DFT results

Be3SiAs2Te2 (I-42d, tetragonal) was studied in r²SCAN+rVV10, where its bulk elastic modulus equals 73 GPa.